With rVV10, we obtain for NaInP2Se3S3 (P1) a compression modulus of 25 GPa.

Calculations on Zr4CN3 (Amm2) with PBEsol yield a compression modulus of 228 GPa.

Calculations on Cu2AuAg6Sn3 (C2/m) with PBEsol yield a compression modulus of 109 GPa.

Calculations on BaAu2SnS4 (I222) with PET-OMat-S (machine-learned potential) yield a compression modulus of 25 GPa.